crystal & space group & theory & result \\
\hline
Na$_3$CoCO$_7$P & P2$_1$ & r²SCAN+U & n-type DOS effective mass 34 mₑ; conduction band effective density of states N$_c$ at 300 K 4.9e+21 cm⁻³; separation between the lowest conduction band and the next one of the same spin 0.00 eV; density of states effective mass of holes 17 mₑ; 300 K effective density of valence-band states N$_V$ 1.7e+21 cm⁻³; VB1–VB2 splitting in the spin channel of the VBM 0.09 eV \\
Ca2MgAu3Zn4 & P-4m2 & DFT-r2SCAN & unscreened plasma energy of the conduction electrons 5.55 eV; smallest principal Drude plasma energy ħω_p 4.54 eV; lowest plasmon energy ħω_pl 9.42 eV; plasmonic FOM (−Re ε/Im ε) at 633 nm 1.5; solar absorptance of an opaque sample 23 %; VLT (10 nm film) 36 % \\
CaAgAu & Imm2 & DFT-r2SCAN & Drude plasma frequency 5.03 eV; root-mean-square Fermi velocity 8.26 ×10⁵ m/s; product of electrical resistivity ρ and carrier mean free path λ 16.7 ×10⁻¹⁶ Ω m²; minimum plasma energy ħω_p 4.42 eV; ħω_p (max) 5.66 eV; electrical resistivity times electron mean free path (ρ·λ) for transport along the best axis 13.1 ×10⁻¹⁶ Ω m² \\
Zn$_9$Au$_2$Mg$_3$ & Immm & DFT-r2SCAN & density of states at the Fermi level 0.27 per eV per atom \\